Computed values

With PBEsol, we obtain for Si: silicon with 2 B added and 4 Si removed, in charge state −1, structure 833fc1 an energy referenced to the starting point of -0.25 eV.